Task: estimate the DFT-HSE06 result for Pa2NiO6 (Pnnm, no. 58).
Answer: calculated direct gap Eg^dir 4.56 eV and calculated energy gap including spin-orbit interaction 4.24 eV

Q: What does DFT-r2SCAN give for TiY (Pbcm, no. 57)?
A: The average Bader volume per Y atom is 24.2 Å3 and the average Bader volume per Ti atom is 27.2 Å3.